* Lu2AlGaW2O12 [P-3]: PBEsol electron effective mass m* 1.14 m₀
* Cs2Rb2Br3I [Cmmm]: AM05 electron effective mass m* 0.37 m₀